Computed values

EuIn2As2 in P63/mmc, -1% [1-100] uniaxial strain | GGA-PBEsol | largest spin moment on one atom: 6.765 μB | energy relative to the unstrained cell: 0.562 meV/atom | uniaxial stress, positive in tension: -0.668 GPa